Computed values

Compound & Case & Theory & Remark & Niobium 3d5/2 core-electron binding energy shift (ΔCEBE) from Nb bonded to 5 Cl in gaseous NbCl$_5$ [eV] \\
\hline
amorphous SiO$_2$ with 4.1 OH groups/nm² & Nb atom (bonded to 5 Cl, and to O of the surface) of intact adsorbed NbCl5, at a coverage of 0.69/nm² & HSE06 ΔSCF on r2SCAN+rVV10 geometries & not checked against measurements; one small patch, and a learned potential made the glass; the surface is metastable, as it has a lower form; less sure for a transition metal in a compound & -0.86 \\